DFT results

monoclinic Pb5Se4Te (No. 12), +1.5% uniaxial strain along [001], other dimensions held / DFT-HSE06 / computed band gap: 0.82 eV
Ti3HfAl2C2 (P3m1) / PET-OMat-S (machine-learned potential) / bulk modulus: 133 GPa